ordered Mg₀.₅Zn₀.₅S (space group #160) / r2SCAN (remark: signs depend on the cell's orientation) / d15 coefficient: 5.6 pC/N / d22 coefficient: 1.6 pC/N / d31 coefficient: 1.5 pC/N / d33 coefficient: -3.0 pC/N
half-Heusler TaFeSb / r2SCAN (remark: signs depend on the cell's orientation) / d14 coefficient: -18.9 pC/N
BeCdGe2As4 (space group I-4) / r2SCAN (remark: signs depend on the cell's orientation) / d14 coefficient: 1.5 pC/N / d15 coefficient: 0.4 pC/N / d31 coefficient: 0.9 pC/N / d36 coefficient: 3.2 pC/N
zinc-blende BeSe (space group F-43m) / r2SCAN (remark: signs depend on the cell's orientation) / d14 coefficient: -3.8 pC/N
CaCu₂SiS₄ (space group #121) / r2SCAN (remark: signs depend on the cell's orientation) / d14 coefficient: -10.9 pC/N / d36 coefficient: -111 pC/N
Zn2AlO2N (space group Cmc21) / r2SCAN (remark: signs depend on the cell's orientation) / d15 coefficient: 7.8 pC/N / d24 coefficient: 6.5 pC/N / d31 coefficient: 3.5 pC/N / d32 coefficient: 2.9 pC/N / d33 coefficient: -5.2 pC/N
BaV₃(BO₃)₄ (space group #1) / PBEsol+U (remark: signs depend on the cell's orientation) / d21 coefficient: 0.1 pC/N / d22 coefficient: 2.3 pC/N / d23 coefficient: -3.1 pC/N / d24 coefficient: -3.1 pC/N / d25 coefficient: 1.6 pC/N / d26 coefficient: 3.8 pC/N
Ca2VO3(AsO4) (space group Cm) / r2SCAN (remark: signs depend on the cell's orientation) / d11 coefficient: -1.3 pC/N / d12 coefficient: 0.3 pC/N / d13 coefficient: 0.6 pC/N / d15 coefficient: 1.1 pC/N / d24 coefficient: -1.4 pC/N / d26 coefficient: -1.2 pC/N
SrMgSF₂ (space group #99) / r2SCAN (remark: signs depend on the cell's orientation) / d15 coefficient: -4.2 pC/N / d31 coefficient: -15.6 pC/N / d33 coefficient: 47.8 pC/N
Ga2AlCrO6 (space group R3) / r²SCAN+U and HSE06 (remark: signs depend on the cell's orientation) / d11 coefficient: -0.3 pC/N / d14 coefficient: -0.7 pC/N / d15 coefficient: -4.3 pC/N / d22 coefficient: -1.1 pC/N / d31 coefficient: -1.0 pC/N / d33 coefficient: 1.4 pC/N
CaAlSiO4(OH) (space group P212121) / r2SCAN (remark: signs depend on the cell's orientation) / d14 coefficient: 2.6 pC/N / d25 coefficient: 0.0 pC/N / d36 coefficient: 0.7 pC/N
Y₃Bi₅O₁₂ (space group #217) / r2SCAN (remark: signs depend on the cell's orientation) / d14 coefficient: 6.3 pC/N